Within DFT (PBE), Sc2AlN3 [I4/mmm, tetragonal] is found to have a lattice constant a of 3.129 Å and a lattice constant c of 13.07 Å.
Y2Sc3N5 [C2/m] was studied in DFT (PBEsol), where its lattice constant a equals 10.86 Å, its lattice constant b equals 3.282 Å and its lattice constant c equals 8.048 Å.
Within DFT (PBE), IrRh2 [P-3m1] (under -1.6% of biaxial strain in the (0001) plane ({111} on the underlying cubic axes)) is found to have a lattice constant a of 2.675 Å and a lattice constant c of 6.717 Å.
Substitutional titanium in Ta [Im-3m, cubic] (1 out of 32) was studied in DFT (PBE), where its lattice constant a equals 3.318 Å, its mean distance from the doped site to its 8 nearest neighbours equals 2.875 Å and its change in volume per atom equals -0.234 %.